Relaxed structures from a DFT study of interstitial H at the Ga core of the 30° Shockley partial in GaSb (F-43m)

They can include metastable forms and reference structures, such as a clean host or a free molecule. Learned potentials proposed many of the starting structures, and made any amorphous part.

The defect in the perfect supercell (Ga288HSb288, net moment 1 μB), relaxed in r2SCAN:
577
Lattice="22.5373 -21.2484 0 22.5373 21.2484 0 0 0 17.3492" pbc="T T T"
Sb 22.539 -18.59 0.001
Ga 25.042 -17.708 0.001
Sb 25.035 -15.052 0.002
Sb 17.528 -15.049 0.001
Ga 20.031 -14.164 0.001
Ga 27.538 -14.17 0.002
Sb 12.52 -11.51 0
Sb 20.029 -11.509 0
Sb 27.535 -11.513 0.002
Ga 15.023 -10.624 0
Ga 22.532 -10.624 0
Ga 30.038 -10.629 0.002
Sb 15.023 -7.968 0
Sb 22.527 -7.968 0
Sb 29.977 -7.97 0.037
Ga 10.019 -7.082 -0.001
Ga 17.525 -7.081 0
Ga 25.029 -7.082 0.001
Sb 10.02 -4.426 0
Sb 17.528 -4.426 0
Sb 25.038 -4.427 0.001
Sb 40.086 -4.419 0.003
Ga 5.014 -3.541 0.001
Ga 12.523 -3.54 0
Ga 20.032 -3.54 0
Ga 27.543 -3.541 0.003
Ga 35.075 -3.541 0.001
Sb 5.012 -0.886 0.001
Sb 12.523 -0.884 0
Sb 20.033 -0.884 0
Sb 27.544 -0.886 0
Sb 35.061 -0.885 0
Sb 42.58 -0.88 0.001
Ga 0.008 0.003 0.001
Ga 7.516 -0.001 0.001
Ga 15.026 0.002 -0.001
Ga 22.537 0.001 0
Ga 30.049 0 0
Ga 37.566 0.004 0.001
Sb 7.514 2.654 0.001
Sb 15.026 2.658 0
Sb 22.538 2.657 0
Sb 30.05 2.655 0
Sb 37.563 2.659 0.001
Ga 10.019 3.54 0.002
Ga 17.53 3.543 0
Ga 25.042 3.542 0
Ga 32.554 3.54 0
Ga 40.068 3.544 0.001
Sb 10.015 6.194 -0.001
Sb 17.531 6.199 0.001
Sb 25.043 6.198 0
Sb 32.554 6.196 0
Ga 12.521 7.084 0.001
Ga 20.035 7.084 0
Ga 27.547 7.083 0
Ga 35.057 7.083 0
Sb 12.529 9.743 0.008
Sb 20.039 9.74 0.001
Sb 27.548 9.739 0
Ga 22.544 10.626 0.001
Ga 30.052 10.624 0
Sb 15.107 13.287 0.037
Sb 22.55 13.282 0.002
Sb 30.054 13.28 0
Ga 17.593 14.174 0.025
Ga 25.052 14.167 0.001
Sb 25.049 16.822 0.001
Ga 20.049 17.713 0.003
Ga 32.457 -7.063 0.088
Ga 21.285 -17.707 2.169
Sb 21.281 -15.052 2.17
Sb 28.797 -15.051 2.169
Ga 16.275 -14.165 2.169
Ga 23.784 -14.167 2.17
Sb 16.274 -11.509 2.169
Sb 23.78 -11.512 2.17
Sb 31.296 -11.511 2.169
Ga 11.269 -10.624 2.168
Ga 18.778 -10.623 2.169
Ga 26.282 -10.627 2.172
Sb 11.27 -7.968 2.167
Sb 18.775 -7.967 2.169
Sb 26.249 -7.971 2.186
Sb 33.817 -7.97 2.172
Ga 13.771 -7.082 2.167
Ga 21.278 -7.081 2.169
Ga 28.739 -7.084 2.196
Ga 36.325 -7.074 2.165
Sb 6.266 -4.427 2.169
Sb 13.774 -4.426 2.168
Sb 21.283 -4.426 2.169
Sb 28.793 -4.427 2.172
Sb 36.319 -4.421 2.173
Ga 8.769 -3.541 2.169
Ga 16.277 -3.539 2.168
Ga 23.787 -3.541 2.17
Ga 31.301 -3.54 2.169
Ga 38.826 -3.538 2.169
Sb 1.259 -0.883 2.17
Sb 8.768 -0.886 2.169
Sb 16.278 -0.884 2.168
Sb 23.789 -0.885 2.169
Sb 31.3 -0.885 2.17
Sb 38.819 -0.883 2.169
Ga 3.762 0.001 2.17
Ga 11.272 -0.001 2.17
Ga 18.781 0.002 2.168
Ga 26.293 0.001 2.169
Ga 33.806 0 2.169
Ga 41.323 0.002 2.169
Sb 3.759 2.657 2.169
Sb 11.271 2.654 2.17
Sb 18.782 2.658 2.169
Sb 26.294 2.656 2.168
Sb 33.806 2.656 2.169
Sb 41.319 2.657 2.169
Ga 6.262 3.542 2.169
Ga 13.774 3.541 2.169
Ga 21.286 3.543 2.168
Ga 28.798 3.541 2.168
Ga 36.31 3.542 2.169
Sb 13.773 6.197 2.169
Sb 21.287 6.198 2.169
Sb 28.799 6.197 2.168
Sb 36.309 6.198 2.169
Ga 8.764 7.081 2.167
Ga 16.278 7.085 2.169
Ga 23.791 7.084 2.169
Ga 31.302 7.082 2.168
Sb 16.28 9.741 2.169
Sb 23.794 9.739 2.169
Sb 31.303 9.738 2.168
Ga 11.262 10.622 2.171
Ga 18.788 10.625 2.171
Ga 26.298 10.624 2.169
Sb 18.822 13.281 2.19
Sb 26.302 13.28 2.17
Ga 21.318 14.169 2.18
Ga 28.804 14.166 2.169
Sb 21.298 16.825 2.172
Ga 23.8 17.71 2.17
Sb 22.539 -18.592 4.338
Ga 25.043 -17.706 4.338
Sb 17.526 -15.051 4.338
Sb 25.04 -15.051 4.338
Ga 20.029 -14.166 4.338
Ga 27.544 -14.165 4.337
Sb 12.52 -11.51 4.337
Sb 20.027 -11.51 4.338
Sb 27.542 -11.509 4.338
Ga 15.022 -10.624 4.337
Ga 22.53 -10.624 4.339
Ga 30.046 -10.622 4.338
Sb 15.02 -7.968 4.336
Sb 22.516 -7.968 4.345
Sb 30.043 -7.966 4.336
Ga 10.021 -7.082 4.337
Ga 17.521 -7.081 4.335
Ga 32.553 -7.083 4.337
Sb 10.021 -4.427 4.337
Sb 17.527 -4.425 4.337
Sb 25.038 -4.425 4.339
Sb 32.554 -4.427 4.337
Sb 40.074 -4.425 4.339
Ga 5.016 -3.54 4.338
Ga 12.524 -3.541 4.338
Ga 20.031 -3.539 4.337
Ga 27.543 -3.537 4.338
Ga 35.059 -3.54 4.339
Sb 5.014 -0.884 4.338
Sb 12.524 -0.885 4.338
Sb 20.032 -0.883 4.337
Sb 27.543 -0.882 4.339
Sb 35.059 -0.885 4.338
Sb 42.575 -0.884 4.338
Ga 0.004 0.001 4.338
Ga 7.517 0.001 4.338
Ga 15.027 0.001 4.337
Ga 22.536 0.002 4.337
Ga 30.049 0.001 4.339
Ga 37.564 0 4.338
Sb 7.515 2.657 4.338
Sb 15.027 2.657 4.338
Sb 22.538 2.657 4.337
Sb 30.049 2.656 4.338
Sb 37.562 2.656 4.338
Ga 10.019 3.542 4.338
Ga 17.53 3.543 4.338
Ga 25.042 3.543 4.337
Ga 32.553 3.541 4.337
Ga 40.066 3.541 4.338
Sb 10.017 6.198 4.337
Sb 17.53 6.199 4.338
Sb 25.043 6.198 4.337
Sb 32.553 6.197 4.337
Ga 12.521 7.084 4.338
Ga 20.036 7.083 4.338
Ga 27.547 7.082 4.337
Ga 35.057 7.083 4.337
Sb 12.521 9.74 4.338
Sb 20.038 9.739 4.339
Sb 27.549 9.738 4.337
Ga 15.026 10.626 4.337
Ga 22.543 10.624 4.338
Ga 30.053 10.624 4.337
Sb 15.029 13.282 4.337
Sb 22.559 13.28 4.346
Sb 30.057 13.279 4.336
Ga 17.536 14.167 4.338
Ga 25.059 14.167 4.342
Sb 25.051 16.823 4.339
Ga 20.041 17.708 4.338
Ga 25.014 -7.081 4.352
Ga 21.286 -17.706 6.506
Sb 21.284 -15.051 6.506
Sb 28.797 -15.05 6.506
Ga 16.273 -14.166 6.506
Ga 23.788 -14.165 6.506
Sb 16.272 -11.51 6.506
Sb 23.785 -11.509 6.506
Sb 31.299 -11.508 6.506
Ga 11.269 -10.624 6.506
Ga 18.775 -10.624 6.506
Ga 26.289 -10.623 6.506
Sb 11.27 -7.968 6.506
Sb 18.764 -7.968 6.506
Sb 26.288 -7.967 6.506
Sb 33.804 -7.968 6.506
Ga 13.772 -7.082 6.506
Ga 21.261 -7.08 6.506
Ga 28.796 -7.083 6.506
Ga 36.311 -7.082 6.506
Sb 6.268 -4.426 6.506
Sb 13.774 -4.427 6.506
Sb 21.281 -4.425 6.506
Sb 28.795 -4.427 6.506
Sb 36.313 -4.426 6.506
Ga 8.77 -3.54 6.506
Ga 16.277 -3.54 6.506
Ga 23.786 -3.538 6.506
Ga 31.3 -3.542 6.506
Ga 38.818 -3.541 6.506
Sb 1.257 -0.885 6.506
Sb 8.769 -0.884 6.506
Sb 16.278 -0.884 6.506
Sb 23.787 -0.882 6.506
Sb 31.302 -0.886 6.506
Sb 38.817 -0.885 6.506
Ga 3.76 0.001 6.506
Ga 11.272 0.001 6.506
Ga 18.781 0.002 6.506
Ga 26.291 0.004 6.506
Ga 33.806 0 6.506
Ga 41.321 0 6.506
Sb 3.758 2.657 6.506
Sb 11.271 2.657 6.506
Sb 18.782 2.658 6.506
Sb 26.293 2.659 6.506
Sb 33.805 2.656 6.506
Sb 41.319 2.656 6.506
Ga 6.262 3.542 6.506
Ga 13.774 3.543 6.506
Ga 21.286 3.542 6.506
Ga 28.798 3.542 6.506
Ga 36.309 3.541 6.506
Sb 13.774 6.199 6.506
Sb 21.288 6.197 6.506
Sb 28.798 6.197 6.506
Sb 36.308 6.197 6.506
Ga 8.764 7.084 6.506
Ga 16.278 7.085 6.506
Ga 23.792 7.082 6.506
Ga 31.302 7.082 6.506
Sb 16.279 9.741 6.506
Sb 23.795 9.737 6.506
Sb 31.303 9.738 6.506
Ga 11.267 10.625 6.506
Ga 18.784 10.626 6.506
Ga 26.299 10.623 6.506
Sb 18.788 13.281 6.506
Sb 26.311 13.279 6.506
Ga 21.294 14.167 6.506
Ga 28.811 14.166 6.506
Sb 21.293 16.823 6.506
Ga 23.797 17.708 6.506
Sb 22.539 -18.592 8.674
Ga 25.043 -17.706 8.674
Sb 17.526 -15.051 8.674
Sb 25.04 -15.051 8.674
Ga 20.029 -14.166 8.673
Ga 27.544 -14.165 8.675
Sb 12.52 -11.51 8.675
Sb 20.027 -11.51 8.674
Sb 27.542 -11.509 8.674
Ga 15.023 -10.624 8.675
Ga 22.53 -10.624 8.673
Ga 30.046 -10.622 8.673
Sb 15.02 -7.968 8.676
Sb 22.516 -7.969 8.667
Sb 30.043 -7.966 8.675
Ga 10.021 -7.082 8.675
Ga 17.521 -7.081 8.677
Ga 25.013 -7.081 8.66
Ga 32.553 -7.083 8.675
Sb 10.021 -4.427 8.675
Sb 17.528 -4.425 8.675
Sb 25.038 -4.425 8.673
Sb 32.555 -4.427 8.675
Sb 40.073 -4.425 8.674
Ga 5.016 -3.54 8.674
Ga 12.524 -3.541 8.674
Ga 20.031 -3.539 8.675
Ga 27.543 -3.537 8.673
Ga 35.059 -3.54 8.673
Sb 5.014 -0.884 8.674
Sb 12.524 -0.885 8.674
Sb 20.033 -0.883 8.675
Sb 27.543 -0.882 8.673
Sb 35.059 -0.885 8.675
Sb 42.575 -0.884 8.675
Ga 0.004 0.001 8.674
Ga 7.517 0.001 8.674
Ga 15.027 0.001 8.675
Ga 22.536 0.002 8.675
Ga 30.049 0.001 8.673
Ga 37.564 0 8.675
Sb 7.515 2.657 8.675
Sb 15.027 2.657 8.674
Sb 22.538 2.657 8.675
Sb 30.049 2.656 8.674
Sb 37.562 2.656 8.674
Ga 10.019 3.542 8.674
Ga 17.53 3.543 8.674
Ga 25.042 3.542 8.675
Ga 32.553 3.541 8.675
Ga 40.066 3.541 8.674
Sb 10.017 6.198 8.675
Sb 17.53 6.199 8.675
Sb 25.043 6.198 8.675
Sb 32.553 6.197 8.675
Ga 12.521 7.084 8.675
Ga 20.036 7.083 8.674
Ga 27.547 7.082 8.675
Ga 35.057 7.083 8.675
Sb 12.521 9.74 8.675
Sb 20.038 9.739 8.673
Sb 27.549 9.738 8.675
Ga 15.026 10.626 8.675
Ga 22.543 10.624 8.674
Ga 30.053 10.624 8.675
Sb 15.028 13.282 8.675
Sb 22.558 13.28 8.666
Sb 30.057 13.279 8.676
Ga 17.536 14.167 8.674
Ga 25.059 14.167 8.67
Sb 25.051 16.823 8.673
Ga 20.041 17.708 8.674
Ga 21.285 -17.707 10.842
Sb 21.281 -15.052 10.842
Sb 28.796 -15.051 10.843
Ga 16.275 -14.165 10.843
Ga 23.783 -14.167 10.841
Sb 16.274 -11.509 10.843
Sb 23.78 -11.512 10.841
Sb 31.296 -11.511 10.843
Ga 11.269 -10.624 10.844
Ga 18.778 -10.623 10.843
Ga 26.282 -10.627 10.84
Sb 11.27 -7.968 10.844
Sb 18.776 -7.967 10.843
Sb 26.249 -7.971 10.826
Sb 33.816 -7.971 10.84
Ga 13.771 -7.082 10.845
Ga 21.278 -7.081 10.842
Ga 28.738 -7.083 10.815
Ga 36.324 -7.074 10.847
Sb 6.266 -4.427 10.843
Sb 13.774 -4.426 10.844
Sb 21.283 -4.426 10.843
Sb 28.793 -4.427 10.839
Sb 36.319 -4.421 10.839
Ga 8.769 -3.541 10.843
Ga 16.277 -3.539 10.844
Ga 23.787 -3.541 10.842
Ga 31.301 -3.54 10.843
Ga 38.826 -3.538 10.844
Sb 1.259 -0.883 10.842
Sb 8.768 -0.886 10.842
Sb 16.278 -0.883 10.844
Sb 23.789 -0.885 10.843
Sb 31.3 -0.885 10.842
Sb 38.818 -0.883 10.843
Ga 3.762 0.001 10.842
Ga 11.272 -0.001 10.842
Ga 18.781 0.002 10.844
Ga 26.293 0.001 10.843
Ga 33.806 0 10.844
Ga 41.323 0.002 10.843
Sb 3.758 2.657 10.843
Sb 11.271 2.654 10.842
Sb 18.782 2.658 10.843
Sb 26.294 2.656 10.844
Sb 33.806 2.656 10.843
Sb 41.319 2.657 10.842
Ga 6.262 3.542 10.843
Ga 13.774 3.541 10.843
Ga 21.286 3.543 10.844
Ga 28.798 3.541 10.844
Ga 36.31 3.543 10.843
Sb 13.773 6.197 10.842
Sb 21.287 6.198 10.843
Sb 28.799 6.197 10.844
Sb 36.309 6.198 10.843
Ga 8.764 7.081 10.844
Ga 16.278 7.085 10.843
Ga 23.791 7.083 10.843
Ga 31.302 7.082 10.844
Sb 16.28 9.741 10.843
Sb 23.794 9.739 10.843
Sb 31.303 9.738 10.844
Ga 11.262 10.622 10.842
Ga 18.788 10.625 10.842
Ga 26.298 10.624 10.843
Sb 18.821 13.281 10.824
Sb 26.302 13.28 10.842
Ga 21.317 14.169 10.832
Ga 28.804 14.166 10.843
Sb 21.298 16.825 10.84
Ga 23.8 17.71 10.841
Ga 32.456 -7.063 12.925
Sb 22.539 -18.591 13.011
Ga 25.042 -17.708 13.011
Sb 25.035 -15.053 13.01
Sb 17.527 -15.049 13.011
Ga 20.031 -14.164 13.011
Ga 27.538 -14.17 13.01
Sb 12.52 -11.51 13.012
Sb 20.029 -11.509 13.011
Sb 27.535 -11.513 13.009
Ga 15.023 -10.624 13.012
Ga 22.532 -10.624 13.011
Ga 30.038 -10.628 13.01
Sb 15.023 -7.968 13.012
Sb 22.527 -7.968 13.012
Sb 29.976 -7.97 12.974
Ga 10.019 -7.082 13.012
Ga 17.525 -7.081 13.012
Ga 25.029 -7.083 13.011
Sb 10.02 -4.426 13.012
Sb 17.529 -4.426 13.012
Sb 25.038 -4.427 13.011
Sb 32.56 -4.418 13.016
Sb 40.086 -4.419 13.01
Ga 5.014 -3.541 13.011
Ga 12.523 -3.54 13.012
Ga 20.032 -3.54 13.012
Ga 27.543 -3.541 13.009
Ga 35.075 -3.541 13.011
Sb 5.012 -0.886 13.011
Sb 12.523 -0.884 13.012
Sb 20.033 -0.884 13.012
Sb 27.544 -0.886 13.012
Sb 35.06 -0.885 13.012
Sb 42.579 -0.88 13.011
Ga 0.007 0.003 13.01
Ga 7.516 -0.001 13.011
Ga 15.026 0.002 13.012
Ga 22.537 0.001 13.012
Ga 30.049 0 13.012
Ga 37.566 0.004 13.011
Sb 7.514 2.654 13.011
Sb 15.026 2.658 13.012
Sb 22.538 2.657 13.012
Sb 30.05 2.655 13.012
Sb 37.563 2.659 13.011
Ga 10.019 3.54 13.01
Ga 17.53 3.543 13.012
Ga 25.042 3.542 13.012
Ga 32.554 3.541 13.012
Ga 40.068 3.544 13.011
Sb 10.014 6.194 13.013
Sb 17.531 6.199 13.011
Sb 25.043 6.198 13.012
Sb 32.554 6.196 13.012
Ga 12.521 7.084 13.011
Ga 20.035 7.084 13.012
Ga 27.547 7.083 13.012
Ga 35.057 7.083 13.012
Sb 12.53 9.743 13.005
Sb 20.039 9.74 13.011
Sb 27.548 9.738 13.012
Ga 15.04 10.632 13.017
Ga 22.543 10.626 13.011
Ga 30.052 10.624 13.012
Sb 15.105 13.287 12.976
Sb 22.551 13.282 13.01
Sb 30.054 13.28 13.012
Ga 17.592 14.174 12.989
Ga 25.052 14.167 13.011
Sb 25.049 16.822 13.011
Ga 20.049 17.713 13.009
Ga 21.294 -17.697 15.18
Sb 28.766 -15.084 15.18
Sb 21.287 -15.044 15.18
Ga 16.276 -14.165 15.18
Ga 23.789 -14.162 15.181
Sb 31.251 -11.573 15.18
Sb 16.275 -11.51 15.18
Sb 23.785 -11.507 15.18
Ga 11.269 -10.624 15.18
Ga 18.778 -10.624 15.18
Ga 26.288 -10.623 15.181
Sb 33.19 -8.185 15.181
Sb 11.27 -7.968 15.181
Sb 18.775 -7.968 15.18
Sb 26.281 -7.967 15.18
H 35.054 -7.524 15.186
Ga 13.773 -7.082 15.18
Ga 21.277 -7.082 15.18
Ga 28.785 -7.084 15.18
Ga 36.599 -6.98 15.182
Sb 6.265 -4.426 15.181
Sb 13.774 -4.426 15.181
Sb 21.283 -4.426 15.18
Sb 28.791 -4.428 15.181
Sb 36.37 -4.36 15.18
Ga 8.768 -3.54 15.18
Ga 16.277 -3.54 15.18
Ga 23.788 -3.541 15.181
Ga 31.294 -3.542 15.181
Ga 38.864 -3.494 15.181
Sb 1.252 -0.89 15.18
Sb 8.767 -0.885 15.18
Sb 16.278 -0.884 15.181
Sb 23.789 -0.885 15.181
Sb 31.302 -0.886 15.181
Sb 38.841 -0.85 15.18
Ga 3.755 -0.01 15.18
Ga 11.271 0.001 15.18
Ga 18.782 0.002 15.181
Ga 26.293 0 15.18
Ga 33.807 -0.001 15.181
Ga 41.341 0.023 15.181
Sb 3.746 2.642 15.18
Sb 11.27 2.657 15.181
Sb 18.782 2.658 15.181
Sb 26.294 2.656 15.181
Sb 33.807 2.655 15.181
Sb 41.329 2.673 15.18
Ga 6.247 3.517 15.181
Ga 13.773 3.544 15.181
Ga 21.286 3.543 15.181
Ga 28.798 3.541 15.181
Ga 36.311 3.541 15.181
Sb 13.774 6.2 15.18
Sb 21.287 6.198 15.181
Sb 28.798 6.197 15.181
Sb 36.309 6.197 15.181
Ga 8.725 7.032 15.181
Ga 16.279 7.082 15.181
Ga 23.791 7.084 15.181
Ga 31.302 7.082 15.181
Sb 16.288 9.739 15.181
Sb 23.793 9.74 15.181
Sb 31.303 9.738 15.181
Ga 11.222 10.502 15.181
Ga 18.792 10.628 15.181
Ga 26.297 10.625 15.18
Sb 18.802 13.284 15.181
Sb 26.301 13.28 15.181
Ga 21.302 14.167 15.181
Ga 28.804 14.166 15.181
Sb 21.294 16.822 15.181
Ga 23.796 17.705 15.181
Sb 32.56 -4.417 17.346
Ga 15.04 10.632 17.344
